- N-niobium(V) oxide: the Bethe-Salpeter equation for an X-ray absorption spectrum (on r2SCAN's bands) (remark: at one of O's 20 sites) cross-section at the first peak of the O K edge by the Bethe-Salpeter equation 1.83 Mb
- LuTa3O9 [P21/m]: the Bethe-Salpeter equation for an X-ray absorption spectrum (on r2SCAN's bands) (remark: at one of O's 6 sites) cross-section at the first peak of the O K edge by the Bethe-Salpeter equation 1.93 Mb